Computed values

Q: What does r2SCAN+rVV10 give for Fe on In's site in zinc-blende InAs (space group F-43m)?
A: The d_min(Fe–As), q = 0 is 2.43 Å and the Fe dopant offset from the lattice site at q = 0 is 0.05 Å.

Q: What does HSE06 hybrid DFT give for Fe_i in zincblende AlAs?
A: The d_min(Fe–As), q = +2 is 2.48 Å, the d_min(Fe–Al), q = +1 is 2.55 Å and the d_min(Fe–Al), q = 0 is 2.47 Å.